| Compound | Symmetry | Case | Functional | Work function [eV] | observed |
|---|---|---|---|---|---|
| Nb₂AlC MAX phase(101̄1) surface | P6₃/mmc, #194 | top layer a half layer of C, then Al | r²SCAN | 4.30 | - |
| Ho₃Co₂Ge₃(100) surface | Cmcm, #63 | top layer Ho₃Co₂Ge₃, then Ho₃Co₂Ge₃ | r²SCAN | 3.94 | - |
| BaMg₁₂(101) surface | I4/mmm, #139 | top layer Mg, then BaMg₄ | r²SCAN | 3.31 | - |
| Cu₂HgSnTe₂S₂(001) surface | C2, #5 | top layer Te, then Cu | r²SCAN+rVV10 | 5.63 | - |
| Ba₃Rh₂RuO₉(101̄1) surface | R3m, #160 | top layer Ba, then O, 2 O and Ru | r²SCAN | 3.80 | - |
| Sc6GeS4 | Cmcm | (001) surface, ending in half a plane of S over Sc | r²SCAN | 3.86 | - |
| Ca2Pt4Ga3Al | P-4m2 | (101) surface, ending in PtGa over PtGa and PtGa | r²SCAN | 4.62 | - |
| Y₃PtAl₃Ge₂(0001) surface | P6̄2m, #189 | top layer Al₃Ge₂, then Y₃Pt | r²SCAN | 4.80 | - |
| Ta₂Au(110) surface | P4₂/mnm, #136 | top layer Au (out of TaAu₂), then Ta₆Au₂ | r²SCAN | 4.68 | - |
| ScSn2 | I41/amd | (101) surface, ending in Sc over Sn, Sn, Sc and Sn | r²SCAN | 3.83 | - |
| Y₄Ag₂GaAl(112̄0) surface | R3̄m, #166 | top layer Y₄Ag₂GaAl, then Y₄Ag₂GaAl | r²SCAN | 3.56 | - |
| SrPt₃Al₂(112̄1) surface | P6/mmm, #191 | top layer a half layer of Pt, then SrPt₂Al₂ | r²SCAN | 3.96 | - |
| Ta(110) surface | P4̄2₁m, #113 | top layer 2 Ta, then 2 Ta and 4 Ta | r²SCAN | 4.20 | Ta (Im-3m): work function = 4.75 eV (single crystal, (110) face, thermionic emission) |
| TaNiP₈(101̄1) surface | P3̄1c, #163 | top layer a half layer of P, then 3 P | r²SCAN | 5.05 | - |
| UAsTe | I4/mmm | (001) surface, ending in Te over U | r²SCAN | 5.02 | - |
| HoIr₂Si₂(001) surface | I4/mmm, #139 | top layer Si, then 2 Ir | r²SCAN | 4.67 | - |
| Ti₉O₂N₄(0001) surface | P3̄c1, #165 | top layer a half layer of O, then N | r²SCAN | 4.83 | - |
| permingeatite (Cu₃SbSe₄) | - | (001) surface plane, top layer a half layer of Cu, then 2 Se | r²SCAN | 4.94 | - |
| BaIr₂GaP(001) surface | I4mm, #107 | top layer a half layer of Ba, then Ga | r²SCAN | 1.54 | - |
| ScTi₂N₃(011) surface | Immm, #71 | top layer a half layer of Sc, then N | r²SCAN | 2.15 | - |
| HoNi₂B₂C(112) surface | I4/mmm, #139 | top layer B, then HoNi₂C | r²SCAN | 4.09 | - |
| Ti₅Si₄(001) surface | P4₁2₁2, #92 | top layer Ti, then Si | r²SCAN | 4.35 | - |
| CoPd₂Pt(001) surface | P4mm, #99 | top layer Pd, then Co | r²SCAN | 4.76 | - |
| CaZn₅(101̄0) surface | P6/mmm, #191 | top layer CaZn, then Zn | r²SCAN | 3.14 | - |